First-principles data

ordered MoSe0.5Te1.5 (Pm), under uniaxial strain of +3% in the [100] direction
functional: rVV10
calculated energy gap: 0.00 eV

K2MgZnSTe2 (Cm)
functional: DFT-r2SCAN
lowest optical-branch frequency at the BZ center (negative for an imaginary mode): 62.11 1/cm
mean high-frequency relative permittivity: 4.600
n_avg (long-wavelength limit, mean over directions): 2.145

Pb2SO (Pmc21)
functional: rVV10
mean interatomic distance between sulfur and its 4 nearest neighbouring atoms: 2.883 Å

Rh3Si2 (C2/m)
functional: rev-vdW-DF2
calculated energy gap: 0.00 eV

Au2HgPbTe4 (I-42m)
functional: DFT-r2SCAN
density ρ: 7.952 g/cm3
avg. NN distance rNN: 2.769 Å
a: 6.537 Å
c-axis lattice parameter: 12.82 Å
mean Pb-site bond distance (CN = 4): 2.972 Å

Hf4CN3 (I4/mmm)
functional: PET-OMat-S (machine-learned potential)
E_form: -1.65 eV per atom

ZnLa3O (Pm-3m), same cell size and shape as MgLa3O
functional: DFT-PBEsol
remark: doubtful
N(E) within ~0.2 eV of EF: 0.680 states/eV per atom

ZnI2 (P-3m1), same cell size and shape as ZnAt2
functional: DFT (LDA)
lowest optical-branch frequency at the BZ center (negative for an imaginary mode): 50.57 1/cm